First-principles data

We ran WC on Au₂Ni₃PdZn₂ [Fmmm, orthorhombic] (remark: doubtful: it includes the strain energy of another functional's geometry) and found that its alloy formation enthalpy from the P4/mmm parent compounds Ni₂AuZn and Pd₂AuZn is 22.03 meV atom⁻¹.